calcium arsenide Ca$_{5}$As$_{8}$ (space group C2/m)
functional: diffusion Monte Carlo on cohesion (with LDA's fixed nodes, against r²SCAN)
DMC correction to the cohesive energy: -0.13 eV per atom

BaSiF$_{6}$ (space group R-3m)
functional: diffusion Monte Carlo on cohesion (with LDA's fixed nodes, against r²SCAN)
DMC correction to the cohesive energy: 0.01 eV per atom

kotoite-type Mg$_{3}$(BO$_{3}$)$_{2}$
functional: diffusion Monte Carlo on cohesion (with LDA's fixed nodes, against r²SCAN)
DMC correction to the cohesive energy: -0.09 eV per atom

B$_{2}$S$_{2}$O$_{9}$ (space group C2)
functional: diffusion Monte Carlo on cohesion (with LDA's fixed nodes, against r²SCAN+rVV10)
DMC correction to the cohesive energy: -0.19 eV per atom

cubic K2SiF6 (space group Fm-3m)
functional: diffusion Monte Carlo on cohesion (with LDA's fixed nodes, against r²SCAN)
DMC correction to the cohesive energy: 0.03 eV per atom

AlPO$_{4}$ (space group P2$_{1}$)
functional: diffusion Monte Carlo on cohesion (with LDA's fixed nodes, against r²SCAN)
DMC correction to the cohesive energy: -0.01 eV per atom

As$_{2}$S$_{5}$ (space group Fdd2)
functional: diffusion Monte Carlo on cohesion (with LDA's fixed nodes, against r²SCAN+rVV10)
DMC correction to the cohesive energy: -0.13 eV per atom

lithium beryllium fluoride Li$_{2}$BeF$_{4}$ (space group Fd-3m)
functional: diffusion Monte Carlo on cohesion (with LDA's fixed nodes, against r²SCAN+rVV10)
DMC correction to the cohesive energy: -0.10 eV per atom